Simulation summary

Calculations on the reaction [C3H7O]* + Hf(NMe2)4 → NMe2* + [C3H7O]Hf(NMe2)3 (Hf(NMe2)4 = tetrakis(dimethylamido)hafnium) at a full inhibitor layer of isopropanol (bound by iPrOH + OH* → C3H7O* + H2O; 5.0 per nm²), less one molecule per cell, on amorphous HfO2 film surface with an areal OH density of 6.7/nm² (1.19 nm² periodic slab model) with optB88-vdW//r2SCAN+rVV10 (remark: not checked against measurements; one patch of a glass that a learned potential made) yield a reaction energy before product desorption, relative to the separated reactants of -0.37 eV and a ΔE_rxn (separated reactants → separated products) of 0.53 eV.